Formula; Space group; Case; Functional; Work function [eV]
WMo3; Fm-3m; (221) surface; r2SCAN; 4.09
(131) orthorhombic YCu4Al surface; Cmmm, No. 65; -; r2SCAN; 3.99